According to r²SCAN, sodium niobium oxide(210) surface (#26) has a surface energy of 0.94 J/m².
According to r2SCAN+rVV10, the (111) surface of CsHgF4 (C2/c) has a surface energy of 0.24 J/m².
According to r²SCAN, Cr₃SiV(101̄4) surface (#160) (remark: may be polar) has a surface energy of 2.51 J/m².
According to PBEsol, the (001) surface of Rh4Pd6CdSi5 (Pm) has a surface energy of 1.59 J/m².
According to r²SCAN, Ni₃Si₂(013) surface (#11) (nonmagnetic calculation) has a surface energy of 1.81 J/m².
According to r2SCAN+rVV10, the (0001) surface of SbB3N3 (P3) has a surface energy of 0.12 J/m².
At the r²SCAN level, tungsten(VI) oxide(100) surface (#13) (remark: perhaps lowered by a distortion) shows a surface energy of 0.66 J/m².
According to r²SCAN, Cr₁₁Cs₂Rb₈Te₁₆(012̄) surface (#1) has a surface energy of 0.25 J/m².
According to r²SCAN, the (101) surface of HfTiTa4O8N4 (P21) has a surface energy of 1.55 J/m².
At the r²SCAN level, AlIn₃P₄Te₄Zn₄(101̄1) surface (#160) (remark: may be polar) shows a surface energy of 0.72 J/m².
According to r2SCAN+rVV10, La₂Sr₃Te₁₀(001) surface (#139) has a surface energy of 0.35 J/m².
According to LDA, IrSnTh(112̄0) surface (#189) has a surface energy of 1.62 J/m².
According to r²SCAN, NbNiOs(210) surface (#62) (nonmagnetic calculation) has a surface energy of 2.54 J/m².
At the r²SCAN level, O₄PtTi(100) surface (#65) shows a surface energy of 1.48 J/m².
According to r²SCAN, the (331) surface of half-Heusler HfIrSb (F-43m) (remark: may be polar) has a surface energy of 1.93 J/m².
According to r²SCAN, the (211) surface of LuOF (F-43m) has a surface energy of 1.24 J/m².
According to r²SCAN, the (011) surface of Rb5Ge2H4 (P-1) has a surface energy of 0.12 J/m².
According to r2SCAN+U, BiFe₂LaO₆(011̄2) surface (#146) has a surface energy of 0.99 J/m².
According to r²SCAN, CdCs₂F₆Hg(210) surface (#225) has a surface energy of 0.46 J/m².
According to r²SCAN, the (211) surface of YOF (Pbca) has a surface energy of 0.89 J/m².
According to r²SCAN, FSiY(001) surface (#129) has a surface energy of 0.67 J/m².
At the r2SCAN+rVV10 level, CuPrRaS₃(011) surface (#63) shows a surface energy of 0.70 J/m².
At the r2SCAN+rVV10 level, NbTe₂Ti₅(221) surface (#115) shows a surface energy of 1.66 J/m².
According to r2SCAN+rVV10, As₃SiTa₄(012) surface (#25) has a surface energy of 2.29 J/m².